Computed values

Within r2SCAN+rVV10, the (100) face of monoclinic Ag₂Ba₂Te₃ in C2/m, no. 12 is found to have an E_surf of 0.44 J m-2. Within HSEsol, tetragonal Ag₄O₄Si in P4₂/n, no. 86 is found to have a theoretical smallest direct band-gap energy Eg,dir of 2.43 eV, a volumetric mass density of 6.71 g/cc and a formation energy ΔEcp relative to the most competing phases of -4 meV atom⁻¹. hexagonal AsC₄GeTi₆ in P-6m2, no. 187 was studied in DFT (r2SCAN), where its mean atomic volume equals 12.2 Å³ per atom. trigonal BaCaMgP₂ in P3m1, no. 156 was studied in DFT (r2SCAN), where its mean atomic volume equals 28.1 Å³ per atom. monoclinic MnSe₄Ti in P2/m, no. 10 was studied in DFT (r2SCAN), where its E_form equals -0.96 eV atom⁻¹. tetragonal GeHf₃ in P4₂/n, no. 86 was studied in DFT (r2SCAN), where its B0 equals 130 GPa. orthorhombic GeMgPt₂ in Cmcm, no. 63 was studied in r2SCAN+rVV10, where its a-axis plasma frequency equals 5.93 eV, its unscreened plasma frequency along b equals 3.73 eV, its plasma frequency along the c axis equals 5.14 eV and its largest principal plasma frequency equals 5.93 eV. Within optB86b-vdW, In5SnSb3Te in P1 is found to have a net magnetization of 0.00 μB per atom. orthorhombic B₂O₆RbSb in Pmn2₁, no. 31 was studied in hybrid DFT (HSE06), where its theoretical smallest direct band-gap energy Eg,dir equals 5.30 eV, its theoretical fundamental gap including spin–orbit effects equals 4.83 eV, its volumetric mass density equals 4.01 g/cc and its formation energy ΔEcp relative to the most competing phases equals 27 meV atom⁻¹. Within r2SCAN+rVV10, the (210) face of cubic In₄SbTe₃ in Pm-3m, no. 221 is found to have an E_surf of 0.54 J m-2. Within DFT (r2SCAN), rhombohedral Cd₂CsNa in R3m, no. 160 is found to have a ρph(300 K) along the best-conducting direction (r2SCAN, SOC-corrected where applicable) of 27.24 micro-ohm cm. The (113) face of tetragonal Pt₄Si in P4/nmm, no. 129 was studied in DFT (r2SCAN), where its E_vac − EF equals 5.49 eV. Within DFT (r2SCAN), trigonal CoLa₆Tc in P-31m, no. 162 is found to have a spread of SC gap Δ(k) over the FS, r2SCAN of 26 %, an intrinsic coherence length ξ0 of 70.4 nm, a London magnetic penetration depth of the defect-free crystal from r2SCAN of 97 nm, a λ⟨ω²⟩ (r2SCAN) of 70 meV² and a logarithmic average phonon frequency ω_log in r2SCAN of 7.8 meV. Within DFT (r2SCAN), the (110) face of cubic Ni₂OTi₄ in Fd-3m, no. 227 is found to have an E_surf of 2.45 J m-2. Within HSE06+D3, hexagonal CdSe in P6₂22, no. 180 is found to have a frequency of the highest optical mode at Γ calculated with the HSE06 hybrid functional, neglecting LO–TO splitting of 214 cm⁻¹. The (10-14) face of rhombohedral InKO₂ in R-3m, no. 166 was studied in r2SCAN+rVV10, where its IP equals 4.56 eV. PrSn2 in Cmmm was studied in DFT (r2SCAN), where its E_form equals -0.61 eV atom⁻¹. Within r2SCAN+rVV10, orthorhombic Bi₃Ca₃Pt₂ in Cmcm, no. 63 is found to have a rigidity modulus of 28 GPa and a Young's modulus of elasticity of 73 GPa. Within r2SCAN+rVV10, Tl2Ti2O5 in C2/m is found to have a rigidity modulus of 25 GPa and a Young's modulus of elasticity of 67 GPa. monoclinic KLaO₈W₂ in C2/m, no. 12 was studied in hybrid DFT (HSE06), where its net magnetization equals 0.00 μB per atom. Within G₀W₀@r2SCAN, with spin-orbit coupling where it matters, averaged at 300 K, over all directions, hexagonal CaGa₂P₂ in P6₃/mmc, no. 194 is found to have an average hole effective mass (G0W0) of 0.213 m_0. monoclinic AlIn₂P₃ in Cc, no. 9 (temperature: 300) was studied in Boltzmann equation in PET-MAD, on a structure that the potential relaxed and DFT didn't, where its coherence (tunnelling) conductivity normalised to total κL at 300 K (BTE, MLIP force constants) equals 0.45 %, its four-phonon scattering fraction for heat-carrying phonons at 300 K (BTE, MLIP) equals 10.1 %, its mean free path above which phonons carry half of the heat at 300 K (Boltzmann transport, machine-learned potential) equals 492.7 nm, its MLIP lattice thermal conductivity in the a direction at 300 K from the phonon BTE equals 23.06 W/mK, its κL along b at 300 K (BTE, MLIP) equals 19.05 W/mK and its lattice contribution to the c-axis thermal conductivity at 300 K from Boltzmann transport theory with a machine learning potential (MLP) equals 24.12 W/mK. Within DFT (r2SCAN), the (110) face of orthorhombic Cu₂GeS₂Se₂Zn in Pmn2₁, no. 31 is found to have an E_surf of 0.30 J m-2. AgCd2AlS4 in I-4 was studied in DFT (r2SCAN), where its B0 equals 65 GPa.